DFT results

SrCaSn (P2₁/m, no. 11) by HSE06 → computed direct gap E_g^dir 0.70 eV, computed energy gap including spin-orbit interaction 0.62 eV, computed direct band gap with SOC 0.62 eV
Mo₂CoIr₅ (Amm2, no. 38) by r2SCAN → electronic DOS at the Fermi energy 0.64 per eV per atom